{"compound": "ordered PbSe0.5S0.5", "space_group": "#166", "system": "temperature: 900, bands: hse06, doping: 19", "method": "Boltzmann transport with scattering in proportion to the density of states (r2SCAN's bands fitted to HSE06's, with spin-orbit coupling)", "Seebeck coefficient at 900 K and an electron concentration of 10¹⁹ cm⁻³ (scattering rate proportional to the DOS) [uV/K]": -123, "Seebeck coefficient at 900 K and a hole concentration of 10¹⁹ cm⁻³ (scattering rate proportional to the DOS) [uV/K]": 105}
{"compound": "CdI2-type SnSe2", "system": "temperature: 900, bands: hse06, doping: 19", "method": "Boltzmann transport with scattering in proportion to the density of states (r2SCAN's bands fitted to HSE06's, with spin-orbit coupling)", "Seebeck coefficient at 900 K and an electron concentration of 10¹⁹ cm⁻³ (scattering rate proportional to the DOS) [uV/K]": -390, "Seebeck coefficient at 900 K and a hole concentration of 10¹⁹ cm⁻³ (scattering rate proportional to the DOS) [uV/K]": 468}